First-principles data

According to r2SCAN ΔSCF, an O atom (of a hydroxyl; neighbours Ga at 1.95 Å (which has 5 O), In at 2.28 Å (6 O); H at 0.964 Å; 0.96 Å from the defect) at interstitial H (charge -1; as a hydroxyl; nearest metals Ga at 2.4 Å, Zn at 2.8 Å, In at 2.9 Å, Ga at 3.0 Å and Ga at 3.2 Å) in a-InGaZnO4 at a low density of 5.24 g/cm³ (remark: a learned potential made the glass; it may ionize in a larger cell; metals trap two of the electrons, and in HSE06 such forms are almost never as stable as charge +1; includes a lasting rearrangement of the glass; without the cell's charged background, about 0.2 eV higher per unit of positive charge) has a core-level O 1s binding-energy shift (relative to its element's mean in the defect-free film) of 1.25 eV.